Within r2SCAN+rVV10, GePSe [Pnna, #52] is found to have a formation energy of -0.2 eV/atom.

Within r2SCAN+rVV10, Cu<sub>3</sub>VTe<sub>3</sub>Se [R3m, #160] is found to have a formation energy of -0.3 eV/atom.